r2SCAN run on Mo4NbW2 in C2/m, -1.6% uniaxial strain parallel to [001] finished: lattice constant a = 18.36 Å, lattice constant b = 4.516 Å, lattice constant c = 2.708 Å, density = 12.55 g/cm³, mean distance to the nearest neighbour = 2.708 Å, shortest distance from Mo to its first shell of neighbours = 2.708 Å
TM run on cadmium aluminate (CdAl2O4) in P-42m finished: calculated band gap = 2.35 eV
r2SCAN run on AuF6I in Immm (remark: doubtful) finished: mean electron effective mass = 0.56 m_e
BEEF-vdW run on NiAlAsSe in R3m finished: formation energy = -0.27 eV/atom